Ti2NbAl8 in Cm; PBE; density: 3.785 g/cm³; mean distance to the nearest neighbour: 2.733 Å; lattice constant a: 9.509 Å; lattice constant b: 3.849 Å; lattice constant c: 10.00 Å; β of the conventional cell: 104.2 °